Simulation summary

V_O–H pair near the amorphous SiO₂/1L MoS₂ heterointerface, in the amorphous SiO₂, 1.8 Å away from interface 1 by r2SCAN+rVV10 (remark: one site in one model; not checked against measurements) -> passivation reaction energy (negative if exothermic) exchanging atoms with H₂ molecules at a Fermi level at mid-gap of monolayer MoS₂ -0.37 eV
zircon-type HfSiO₄, F_O center, M_tot = 0 μ_B at q = +1, M_tot = 1 μ_B at q = 0 by hybrid DFT (HSE06) (remark: one charge is never the lowest (negative U); one vibration describes it poorly; from an extrapolated curve; such values missed their lab check) -> mean number of phonons emitted (Huang–Rhys factor) on relaxing in charge state 0 from the charge +1 geometry 56
reaction Rh(EtCp)(cod)* → Rh(cyclo[CCH2CH2CHCHCH2CH2CH])(EtCp)* + H* on Rh(211) precovered with 7.9 O per nm², 1.78 nm² cell, cod: 1,5-cyclooctadiene by harmonic transition-state theory on optB88-vdW//rev-vdW-DF2 (remark: the same calculation in rev-vdW-DF2 missed its lab check on clean surfaces' barriers; the layer rearranges into a higher form than its reference, and a lower one may exist; may be too fast, as any rise to the separated fragments isn't counted) -> log10 k_f(200 °C) in s⁻¹ 3.1, log10 k_f(300 °C) in s⁻¹ 4.7, log10 k_f(400 °C) in s⁻¹ 5.8, log₁₀ of the reaction probability per gas-surface collision at 300 °C, without blocking by the layer 0.0
a-In-Ga-O (cation ratio In:Ga = 2:1), O atom (bonded to 4 In; 2.93 Å from the defect) at interstitial H (charge +1; as a hydroxyl; nearest metals In at 2.5 Å, In at 2.6 Å, Ga at 2.6 Å, In at 3.0 Å and In at 3.3 Å) by HSE06 on r2SCAN geometries (remark: such values missed their lab check; a learned potential made the glass; the sign means little, as η is near 1) -> ¹⁷O NMR quadrupolar coupling parameter C_Q 2.20 MHz
otherwise clean Ge(001)-2×1, reaction GeCl3* → GeCl2* + Cl* (decomposition of an adsorbed fragment; the group's Cl moves to a surface Ge atom that is two bonds from its site, and its Ge atom bonds to a surface Ge atom that is bonded to its site) at neighbouring atoms of two dimers in one row (Ge-GeCl3 and Ge-Cl), 2.56 nm² cell by RPBE//r2SCAN+rVV10 (remark: not checked against measurements; other bonds change too; the surface rearranged as it relaxed) -> energy of reaction 0.27 eV
Cu(111) (clean surface), N atom (bonded to 2 H and N, and to Cu of the surface) of intact adsorbed tBuNHNH2, adsorbed at an areal density of 1.14/nm² by RPBE ΔSCF on r2SCAN+rVV10 geometries (remark: not checked against measurements) -> core-level N 1s binding-energy shift (relative to N bonded to 2 H and N in gaseous tBuNHNH2, after adding the adsorbate-free surface's work function) 0.05 eV
adsorbed CH₃O on the Si/Ti-terminated (0001) surface of Ti₅Si₃, supercell area of 1.44 nm² by RPBE//rev-vdW-DF2 (remark: not checked against measurements; the program warned about an electronic state) -> ΔE_f per adsorbate at θ = 0.7 nm⁻² (ref. CH₄(g), H₂O(g), H₂(g)) -0.55 eV, ΔE_f per adsorbate at θ = 2.8 nm⁻² (ref. CH₄(g), H₂O(g), H₂(g)) -0.26 eV, ΔE_f per adsorbate at θ = 3.5 nm⁻² (ref. CH₄(g), H₂O(g), H₂(g)) -0.11 eV, ΔE_f per adsorbate at θ = 4.2 nm⁻² (ref. CH₄(g), H₂O(g), H₂(g)) 0.00 eV, ΔE_f per adsorbate at θ = 5.6 nm⁻² (ref. CH₄(g), H₂O(g), H₂(g)) 0.17 eV
initially bare Cu₂O(111), after replacing 0.8 O per nm² by 2 Cl each, 1.24 nm² supercell by r2SCAN+rVV10 (remark: a rebuilt layer, which a real surface needn't reach; its electronic state is in doubt) -> number of back bonds broken in the simulation cell 12
a-InGaZnO (In:Ga:Zn = 2:3:1), O atom (bonded to 2 Ga and 1 Zn; 2.99 Å from the defect) at an O vacancy holding one H (charge +1; as H on metal; the missing O was bonded to 3 In; nearest metals In at 2.0 Å, In at 2.1 Å, In at 2.4 Å, Ga at 3.1 Å and Zn at 3.3 Å) by DFT (r2SCAN) (remark: not checked against measurements; a learned potential made the glass; without the cell's charged background, about 0.2 eV higher per unit of positive charge; with the core hole its sign may differ) -> O 1s BE shift (initial state only) vs. mean O BE of the defect-free film -0.52 eV, initial-state contribution to the O 1s binding energy shift, referenced to the same atom with no defect present -0.01 eV
SiH(SiH₃)(OH)-H + F⁻ (aqueous Si-H cleavage, Si cluster model), plus 3 explicit H2O, etchant conc. 1 M, proceeding associatively by PBE0-D3(BJ)/SMD//B3LYP-D4 (remark: this method missed its lab check; no saddle was found, so a constrained structure stands in for it) -> activation free energy from the separated reactants to the first transition state (Si–F bond formation) at 25 °C 49.2 kJ mol⁻¹
Si-N bond-breaking reaction in wet etching of silicon nitride (modeled as a Si(NHSiH₃)₂(NH₂)-NHSiH₃ cluster) by aqueous HF₂⁻ with NH₄⁺, associative reaction path, 1 M etchant as a preformed complex, 3 added explicit waters by ωB97M-V/SMD//B3LYP-D4 (remark: this method missed its lab check; the change with temperature is unreliable; probably overstates the barrier, as another protonated group would leave first; ωB97M-V's Si-N barriers are far below those from measured etch rates) -> largest free energy barrier at 80 °C measured from the reactants or any preceding minimum 48.2 kJ mol⁻¹, log10(k_Eyring/s⁻¹) per bond at 80 °C with 1 mol/L pre-associated etchant 5.7
wurtzite-phase Al₀.₇₅Y₀.₂₅N (0001) layer between two grounded Co (0001) contacts, t = 8 cation layers, cation-ordered alloy (minority species in zigzag chains), Co (hcp) lattice-matched to the film by straining the metal, abrupt monodomain model by r2SCAN+rVV10 (remark: not checked against measurements) -> lower principal epitaxial strain of the electrode on the film (tensile positive) -1.4 %, upper principal value of the electrode's lattice-mismatch strain when fitted to the film (positive if stretched) 2.5 %
amorphous In-Ga oxide (In:Ga = 1:2), O atom (bonded to 2 In and 1 Ga; 3.23 Å from the defect) at an O vacancy (charge 0; the missing O was bonded to 2 In and 1 Ga; nearest metals In at 1.8 Å, Ga at 1.8 Å, In at 2.5 Å, Ga at 3.6 Å and Ga at 3.6 Å) by DFT (r2SCAN) (remark: not checked against measurements; a learned potential made the glass; with the core hole its sign may differ) -> O 1s BE shift (initial state only) vs. mean O BE of the defect-free film 0.21 eV, initial-state contribution to the O 1s binding energy shift, referenced to the same atom with no defect present 0.14 eV
cubic ZrN (zirconium nitride) (Fm3̄m), Ge_N center by DFT (r2SCAN) (remark: not checked against measurements) -> E_sol(Ge) vs. bulk Ge and N₂ 6.03 eV
bulk MnCl2 (R-3m), etch reaction MnCl2(s) + N2H4(g) → MnCl2(N2H4)(g) by r2SCAN+rVV10 -> total reaction energy per atom removed 1.13 eV
HfZrO₄ (hafnium zirconium oxide) (Pc), (Sc_Hf + W_Hf) complex, polar orthorhombic phase, Hf and Zr in alternate (001) planes, charge 0, spin 1/2, about C1 symmetry, nucleus: Sc with 7 O at 2.06 to 2.49 Å, part of the defect, 3.57 Å from the atom with the most spin by hybrid DFT (HSE06) (remark: transition-metal guests' couplings missed their lab check) -> isotropic ⁴⁵Sc hyperfine coupling constant A_iso -0.37 MHz, b(⁴⁵Sc) (where A_∥ = a + 2b) 0.37 MHz
O_i near the interfaces of ZrO₂ with a SiO₂ interlayer on Si(001), in a-SiO₂ at a distance of 0.9 Å from interface 1, where the upper Si(001) surface meets SiO₂, attached to 2 Si when q = +1 and 2 Si when q = -2 by TASK (remark: one site in one model; its rebonding leaves an atom further out short of a bond; the defect moves or rebonds away from this site; not converged with the cell's size; the same calculation in HSE06 missed its lab check) -> effective U for charge state 0 0.79 eV
aqueous WO₂(OH)-OWO₂OH + F⁻ reaction (W–O cleavage, WO₃ cluster model), no additional explicit H2O molecules, 1 mol/L etchant, path in which the incoming group first binds to the metal by LC-ωPBE-D3(BJ)/SMD//B3LYP-D4 (remark: this method missed its lab check; includes the metal's uptake of water; the metal may hold too few waters; with so few waters the separated reactants lie too high, so the etchant seems too reactive; forms with a further bridge, which can be much lower, were left out) -> G_rel of the reactant complex (RC) at 25 °C, with the infinitely separated reactants set to zero -81.0 kJ mol⁻¹, relative Gibbs energy of TS1 (W-F bond forming and H transfer, 25 °C, separated reactants taken as zero) -73.3 kJ mol⁻¹, Gibbs free energy change from the separated reactants to the bond-intact intermediate bearing a new non-water ligand on the metal center at 25 °C -109.4 kJ mol⁻¹, ΔG(TS2, W–O cleavage + H transfer) vs. separated reactants at 25 °C -77.8 kJ mol⁻¹, G(product complex) − G(separated reactants) at 25 °C -83.8 kJ mol⁻¹
cubic diamond (C), Cd_C center, net charge 0, S = 1 spin state, roughly trigonal (C_3v) by PBEsol on HSE06 geometries (remark: such values missed their lab check; not corrected for spin contamination) -> axial ZFS D_SS from the spin-spin interaction alone 1706 MHz, spin-spin ZFS parameter abs(E_SS) 0.00 MHz
amorphous-phase Y₂Si₂O₇, reaction Si-O + NH3 → Si-NH2 + H-O of one molecule with one Si-O bond, reaction at Si in 4-fold O coordination, cleaving a representative 1.64 Å bond to O that is linked to 2 Si and 1 Y at 101° and 121° to the cleaved bond by r2SCAN on r2SCAN+rVV10 geometries (remark: not checked against measurements; a learned potential made the glass; other bonds change too; the search is unsure in glasses with a metal; includes a lasting rearrangement of the glass) -> energy of the pre-reaction complex relative to the gas-phase molecule and the bare glass 2.47 eV
(110) surface of silicon with every outermost atom terminated by a single hydrogen atom, etch step (*Si)(*SiH)2Si• + F2(g) → (*Si)(*SiH)2SiF + F(g) (the dangling bond taking F from F2), cell area 1.25 nm² by rev-vdW-DF2//r2SCAN+rVV10 (remark: r2SCAN+rVV10 missed its lab check on barriers; no saddle was found; other bonds change too; semilocal DFT tends to lower or remove radicals' barriers) -> overall activation energy (maximum energy rise from any state to any later state, desorption included) 3.80 eV
amorphous SiO₂ with 4.1 OH/nm², band of the C-C stretch of CH3 bonded to C (mixed with the N-C stretch of CH3 bonded to N; the higher in wavenumber of 2 such; 2 modes per cell) at the reacting site before the step O-H* + (O)2Hf(NEtMe)2* → (O)3Hf(NEtMe)* + HNEtMe (earlier: Hf(NEtMe)4 binds at O-H and loses NEtMe as HNEtMe, then the grafted group loses NEtMe as HNEtMe to another O-H), 1.5 nm² surface cell by rev-vdW-DF2 (remark: such values missed their lab check in r2SCAN+rVV10; one small patch, and a learned potential made the glass) -> mean harmonic wavenumber weighted by IR intensity 1039 cm⁻¹
hexagonal La₂O₃, Ti_La center, N↑ − N↓ equivalent to 1 μB at q = 0 and 0 μB at q = -1, higher-lying local minimum at q = -1 by hybrid DFT (HSE06) (remark: a lower electronic state was found) -> mass-weighted atomic displacement between the relaxed 0 and -1 charge states 2.84 amu^½ Å, largest single-atom relaxation between charge states 0 and -1 0.14 Å
sapphire (Al₂O₃), Ir_Al center, charge +3, spin 3/2, about C3 symmetry, nucleus: Ir with 6 O at 1.87 to 1.94 Å, part of the defect and with the most spin by DD-PBE0 on HSE06 geometries (remark: transition-metal guests' couplings missed their lab check; much of the isotropic part may be the PAW potential's error; the PAW potential made test molecules' isotropic parts too large; the orbital term is left out, and may be large; the isotropic part lacks core polarization) -> ¹⁹³Ir isotropic hyperfine coupling constant A_iso -84.7 MHz